Calculated properties

- scandium copper sulfide Sc2CuS in Cmcm, (110) surface, film thickness 10.5 Å: r²SCAN mean distance to the nearest neighbour 2.528 Å, distance between the film's outermost nuclei 9.703 Å, shortest distance between two atoms 2.495 Å
- manganese gallium germanide Mn2GaGe in I4mm, (110) surface, film thickness 7.7 Å: r²SCAN mean distance to the nearest neighbour 2.527 Å, distance between the film's outermost nuclei 6.673 Å, shortest distance between two atoms 2.465 Å
- intermetallic Sc4ZrAg5 (110) surface in P4/mmm, film thickness 7.1 Å: r²SCAN mean distance to the nearest neighbour 2.859 Å, distance between the film's outermost nuclei 4.968 Å, shortest distance between two atoms 2.805 Å
- cadmium vanadium oxide CdVO3 in Pnma, (100) surface, film thickness 7.1 Å: HSE06 mean distance to the nearest neighbour 1.850 Å, distance between the film's outermost nuclei 5.284 Å, shortest distance between two atoms 1.671 Å
- calcium rhodium phosphide CaRhP in I41md, (100) surface, film thickness 8.2 Å: r²SCAN mean distance to the nearest neighbour 2.468 Å, distance between the film's outermost nuclei 6.629 Å, shortest distance between two atoms 2.205 Å
- intermetallic Sr4RhAg (001) surface in C2/c, film thickness 11.5 Å: r²SCAN mean distance to the nearest neighbour 3.015 Å, distance between the film's outermost nuclei 10.59 Å, shortest distance between two atoms 2.708 Å
- intermetallic SrMgAgZn (11-20) surface in R3m, film thickness 7.0 Å: r²SCAN mean distance to the nearest neighbour 2.848 Å, distance between the film's outermost nuclei 4.781 Å, shortest distance between two atoms 2.658 Å
- intermetallic Pd2In (001) surface in Pnma, film thickness 4.1 Å: r²SCAN mean distance to the nearest neighbour 2.693 Å, distance between the film's outermost nuclei 2.669 Å, shortest distance between two atoms 2.621 Å
- hafnium vanadium aluminum carbide Hf3VAl2C2 in P3m1, (11-20) surface, film thickness 6.3 Å: r²SCAN mean distance to the nearest neighbour 2.234 Å, distance between the film's outermost nuclei 4.871 Å, shortest distance between two atoms 1.905 Å
- Ag2Cu2In in R-3m, (11-20) surface, 10.1 Å film: r²SCAN mean distance to the nearest neighbour 2.579 Å, distance between the film's outermost nuclei 10.39 Å, shortest distance between two atoms 2.360 Å
- indium gallium antimonide In2GaSb3 in C2/m, (110) surface, film thickness 8.6 Å: PBEsol mean distance to the nearest neighbour 2.879 Å, distance between the film's outermost nuclei 8.048 Å, shortest distance between two atoms 2.721 Å
- Ti3Ir2Pt in P4/mmm, (110) surface, 8.1 Å film: r²SCAN mean distance to the nearest neighbour 2.600 Å, distance between the film's outermost nuclei 6.856 Å, shortest distance between two atoms 2.537 Å
- potassium gold cadmium sulfide KAuCdS2 in P2/c, (010) surface, film thickness 10.7 Å: HSE06 mean distance to the nearest neighbour 2.553 Å, distance between the film's outermost nuclei 9.677 Å, shortest distance between two atoms 2.320 Å
- indium aluminum nitride In4AlN5 in Cm, (010) surface, film thickness 5.1 Å: HSE06 mean distance to the nearest neighbour 1.981 Å, distance between the film's outermost nuclei 3.630 Å, shortest distance between two atoms 1.791 Å
- intermetallic Y2IrNi (100) surface in P21/m, film thickness 15.6 Å: PBEsol mean distance to the nearest neighbour 2.691 Å, distance between the film's outermost nuclei 13.33 Å, shortest distance between two atoms 2.492 Å
- intermetallic Sc2ZrPd3 (110) surface in P4/mmm, film thickness 9.1 Å: r²SCAN mean distance to the nearest neighbour 2.740 Å, distance between the film's outermost nuclei 7.139 Å, shortest distance between two atoms 2.673 Å
- hafnium titanium vanadium selenide HfTiVSe6 in Cm, two-dimensional (2D) nanosheet, number of layers: 1: r2SCAN+D3(BJ) mean distance to the nearest neighbour 2.552 Å, height between the outermost atoms 3.183 Å, lattice constant a 3.572 Å, lattice constant b 18.51 Å
- Ag4Zn5, (100) film, about 8 Å thick ({110} on the underlying cubic axes), with Mg for the outermost Ag: PBEsol mean distance to the nearest neighbour 2.642 Å, height between the outermost atoms 6.968 Å, distance from a replaced site to the nearest atom of the rest of the film 2.805 Å
- intermetallic Hf6ZrTi2 (10-10) surface in P6/mmm, film thickness 4.2 Å: r²SCAN mean distance to the nearest neighbour 2.818 Å, distance between the film's outermost nuclei 2.800 Å, shortest distance between two atoms 2.507 Å
- TaCo5Al4 in P4/mmm, (110) surface, 7.9 Å film: r²SCAN mean distance to the nearest neighbour 2.442 Å, distance between the film's outermost nuclei 6.542 Å, shortest distance between two atoms 2.387 Å
- BiSrBS4 (001) surface in C2/m, film thickness 14.6 Å: r²SCAN mean distance to the nearest neighbour 2.183 Å, distance between the film's outermost nuclei 13.63 Å, shortest distance between two atoms 1.798 Å
- intermetallic La2Ni3 (110) surface in Cmce, film thickness 8.8 Å: PBEsol mean distance to the nearest neighbour 2.494 Å, distance between the film's outermost nuclei 7.592 Å, shortest distance between two atoms 2.327 Å
- cerium iridium antimonide CeIrSb in Pnma, (010) surface, film thickness 6.8 Å: r²SCAN mean distance to the nearest neighbour 2.637 Å, distance between the film's outermost nuclei 5.030 Å, shortest distance between two atoms 2.491 Å
- intermetallic Fe5Pt2PdNi2 (110) surface in P4/mmm, film thickness 3.7 Å: PBEsol mean distance to the nearest neighbour 2.433 Å, distance between the film's outermost nuclei 1.910 Å, shortest distance between two atoms 2.326 Å
- WTiO4 in I41md, (110) surface, 7.1 Å film: r²SCAN mean distance to the nearest neighbour 1.863 Å, distance between the film's outermost nuclei 6.853 Å, shortest distance between two atoms 1.801 Å
- intermetallic MgSc3Pd2 (110) surface in P4/mmm, film thickness 4.7 Å: r²SCAN mean distance to the nearest neighbour 2.681 Å, distance between the film's outermost nuclei 2.331 Å, shortest distance between two atoms 2.585 Å
- manganese nickel nitride MnNiN2 in I-42d, (110) surface, film thickness 9.0 Å: r²SCAN mean distance to the nearest neighbour 1.771 Å, distance between the film's outermost nuclei 7.818 Å, shortest distance between two atoms 1.635 Å
- intermetallic TiFeIrGa (110) surface in F-43m, film thickness 10.5 Å: r²SCAN (remark: doubtful) mean distance to the nearest neighbour 2.536 Å, distance between the film's outermost nuclei 8.925 Å, shortest distance between two atoms 2.489 Å
- CoAg3Cu2 in C2/m, (100) surface, 4.1 Å film: PBEsol mean distance to the nearest neighbour 2.544 Å, distance between the film's outermost nuclei 3.024 Å, shortest distance between two atoms 2.438 Å
- BaMg2Si2 in I4/mmm, (100) surface, 13.8 Å film: r²SCAN mean distance to the nearest neighbour 2.740 Å, distance between the film's outermost nuclei 11.68 Å, shortest distance between two atoms 2.395 Å
- intermetallic Ti3Al7 (110) surface in C2/m, film thickness 11.2 Å: r²SCAN mean distance to the nearest neighbour 2.693 Å, distance between the film's outermost nuclei 10.37 Å, shortest distance between two atoms 2.598 Å
- hafnium tantalum tungsten silicide HfTaW2Si2 in Fmm2, (110) surface, film thickness 4.4 Å: r²SCAN mean distance to the nearest neighbour 2.538 Å, distance between the film's outermost nuclei 2.600 Å, shortest distance between two atoms 2.511 Å